First-principles data

Calculations on rhodium-site gold (AuRh) (11-fold site) in tetragonal NbRh5Si [P4/mmm] (1 in 20) with HSE06 (remark: doubtful: it includes the strain energy of another functional's geometry) yield a substitution energy of 0.80 eV. Calculations on a neutral rhodium-site vacancy (VRh) in tetragonal TaRh2Ni [P4/mmm] (32-atom cell, from the pure elements) with PBEsol yield a defect formation energy of 2.48 eV. With LDA, we obtain for Bi substituting for Si (site 1 of 3) in VNi2Si3 [P-4m2] (16.7% Bi) a density of states within about 0.4 eV of the Fermi level of 0.754 states/eV per atom, a net spin moment of the cell of 0.001 μB and a largest spin moment on one atom of 0.001 μB. Calculations on orthorhombic Mn4Fe3NiGe4 [Imm2] with PBEsol yield a mean distance from Ni to its 11 nearest neighbours of 2.544 Å. With HSE06, we obtain for antimony-site bismuth (BiSb) in rhombohedral CdInSbTe [R3m] (1 in 7) (remark: doubtful: it includes the strain energy of another functional's geometry) a substitution energy of 0.35 eV. Calculations on tetragonal HfZrSi2(110) [P4/mmm] (8.0 Å film) with PBEsol (remark: doubtful) yield a density of states within about 0.2 eV of the Fermi level of 0.330 states/eV per atom. Calculations on a (101) film of TaAs2 (about 10 Å thick, with P for the outermost As) with PBEsol yield a mean distance to the nearest neighbour of 2.609 Å, a height between the outermost atoms of 8.297 Å and a distance from a replaced site to the nearest atom of the rest of the film of 2.547 Å. With optB88-vdW, we obtain for monoclinic Y3Zn2Si4(001) [C2/m] (15.7 Å film) a density of states within about 0.2 eV of the Fermi level of 0.364 states/eV per atom. Calculations on tetragonal Ca3W2N6(101) [I4/mmm] (7.6 Å film) with r2SCAN yield an electron affinity of 3.17 eV. With HSE06, we obtain for a neutral In vacancy (site 5 of 6) in In6NP3As2 [Pm] (24-atom cell) (remark: doubtful: a missing or small moment may come from starting with too little spin, or none) a net spin moment of the cell of 0.000 μB and a largest spin moment on one atom of 0.000 μB. With HSE06, we obtain for rhombohedral Ni3Ag3Sn2(11-20) [R-3m] (10.9 Å film) (remark: doubtful: it includes the strain energy of another functional's geometry) a surface energy of 1.02 J/m2. Calculations on CaAgAsO4 [Cmcm] with HISS yield a theoretical widest gap near the Fermi level of 4.019 eV and a theoretical gap between filled and empty levels of 4.019 eV. With r2SCAN, we obtain for a neutral gallium-site vacancy (VGa) (7-fold site) in monoclinic Sr3Ag2Ga7 [C2/m] (36-atom cell, from the pure elements) a defect formation energy of 1.06 eV. With HSE06, we obtain for Ge substituting for As (site 1 of 3) in In2Ga4As5Sb [C2] (1 in 10) a theoretical widest gap near the Fermi level of 0.442 eV and a theoretical gap between filled and empty levels of 0.000 eV. Calculations on the (11-20) surface of Au2CuSn3 [P6322] (3.7 Å film) with PBEsol yield a surface energy of 0.65 J/m2. With r2SCAN, we obtain for strontium-site yttrium (YSr) in trigonal SrBi2O6 [P-31m] (1 in 6) a substitution energy of -1.65 eV. With r2SCAN, we obtain for orthorhombic Ti3TaW4(010) [Cmm2] (9.0 Å film) a theoretical band gap of 0.00 eV. With HSE06, we obtain for a (010) slab of InSn5 (about 14 Å thick ({110} on the underlying tetragonal axes)) a density of states within about 0.2 eV of the Fermi level of 0.366 states/eV per atom. Calculations on zirconium-site lead (PbZr) (site 2 of 2) in orthorhombic Zr3SiO [Cmcm] (5.56% Pb) with r2SCAN yield a density of states within about 0.4 eV of the Fermi level of 0.434 states/eV per atom. With HSE06, we obtain for the (11-20) surface of La2Au6Al [P-3m1] (12.5 Å film) a work function of 4.20 eV. Calculations on monoclinic OsHBr2Cl4 [C2/m] with LDA yield a net moment of 0.00 μB/atom. With r2SCAN, we obtain for a neutral K vacancy (8-fold site) in K3CrO8 [I-42m] (24-atom cell) a mean outward shift of the defect site's first shell of neighbours of 0.040 Å and a largest shift of a host atom of 0.182 Å. With LDA, we obtain for Mg3Y2CuAu [Amm2] an energy of formation of -0.34 eV/atom. With PBEsol, we obtain for orthorhombic CsRbTlSb(100) [Imm2] (9.2 Å film) a mean distance to the nearest neighbour of 3.288 Å, a distance between the film's outermost nuclei of 9.095 Å and a shortest distance between two atoms of 2.926 Å.